Computed values

We ran OFR2 on GeSeO (space group P3_1) and found that its alloy formation enthalpy from the P3121 parent compounds GeO2 and GeSe2 is 80.01 meV/atom.